Computed values

compound & space group & case & theory & theoretical bandgap [eV] & expt. \\
\hline
PtS$_{2}$ & - & freestanding sheet & HSE06@PBE & 2.62 & - \\
trigonal In$_{3}$GaSe$_{3}$S & P3m1, #156 & at 2 GPa & HSE06@PBE & 1.13 & - \\
monoclinic PtPd$_{2}$NiSi$_{4}$ & Pm, #6 & ε_[010] = +1%, uniaxial & GGA-PBEsol & 0.00 & - \\
In2Hf2O7 & C2/m & at 6 GPa & rSCAN & 0.85 & - \\
wurtzite MgTe & P6$_{3}$mc, #186 & - & HSEsol & 3.17 & band gap = 3.49 eV (β, wurtzite, direct) \\
monoclinic PbCdS$_{2}$ & Cm, #8 & - & HSE06@PBE & 1.60 & - \\
monoclinic CsBiO$_{2}$ & C2/c, #15 & - & GGA-PBE & 2.37 & - \\
orthorhombic PtNiGeSi & Pmn2$_{1}$, #31 & in the PtPdGeSi lattice & r²SCAN & 0.00 & - \\